With GGA-PBEsol, we obtain for MgAgBi [P63mc] a density of states within about 0.2 eV of the Fermi energy of 0.238 states/eV per atom, a Voigt–Reuss–Hill shear modulus of 11.28 GPa, an E_Hill of 31.68 GPa, an elastic stiffness constant C11 of 77.67 GPa, an elastic stiffness constant C12 of 60.16 GPa and an elastic stiffness constant C13 of 36.17 GPa. Calculations on Pt2TiSe3Te3 [P3m1] with rVV10 yield a density of states within about 0.2 eV of the Fermi energy of 0.351 states/eV per atom, a Voigt–Reuss–Hill shear modulus of 26.07 GPa, an E_Hill of 66.05 GPa, an elastic stiffness constant C11 of 121.5 GPa, an elastic stiffness constant C12 of 38.78 GPa and an elastic stiffness constant C13 of 28.76 GPa.